Computed values

Lu2Si2O7(010)/SnSe(100) [Pnma] by r²SCAN+rVV10 → work of separation per unit area 0.70 J/m², minimum interfacial distance 2.21 angstrom, interface dipole Δ -1.15 eV
ScGe(111)/YF3(010) by r²SCAN+rVV10 (remark: this method failed a lab check: work of separation) → work of separation per unit area 0.84 J/m²